When zinc blende GaN with Zn on 37.5% of the cation sites and W on 12.5% of the cation sites (stress-free, one quasi-random Ga24Zn18W6N48 cell) is calculated with DFT (PBEsol) (remark: not checked against measurements; a structure has almost no gap, so the k-mesh may be too coarse), the total energy relative to the wurtzite structure is -51.6 meV per formula unit.